First-principles data

Cu1 Pt1 Se4 in C2/m was studied in r2SCAN+rVV10, where its electric field gradient (EFG) Vzz at copper nuclei equals -1.59 ×10²¹ V/m², its copper electric field gradient (EFG) asymmetry parameter equals 0.37, its Cu quadrupolar coupling magnitude equals 8.46 MHz and its highest NQR transition frequency for Cu equals 4.32 MHz.
ordered Hf0.5Zr0.5VAs in I4mm was studied in r²SCAN, where its electric field gradient (EFG) Vzz at hafnium nuclei equals -15.1 ×10²¹ V/m², its hafnium electric field gradient (EFG) asymmetry parameter equals 0.00, its Hf quadrupolar coupling magnitude equals 1229 MHz, its highest NQR transition frequency for Hf equals 263 MHz, its electric field gradient (EFG) Vzz at zirconium nuclei equals -5.74 ×10²¹ V/m² and its zirconium electric field gradient (EFG) asymmetry parameter equals 0.00.